Computed values

WFe₄Zn [F4̄3m] | r²SCAN | a-axis length 6.691 angstrom
Sc4As3Se [Cmmm], Te substituting for Se, 1 in 4 | PBEsol | density of states within about 0.4 eV of the Fermi energy 0.270 states/eV per atom
Cs₂CuBrCl₆(1 0 0) slab [I4/mmm], 3.7-Å-thick slab | SG4 (remark: doubtful: it includes the strain energy of another functional's geometry) | specific surface energy 0.1 J m⁻²
W7Mo [Im-3m] | HSE06 | density of states within about 0.4 eV of the Fermi energy 0.335 states/eV per atom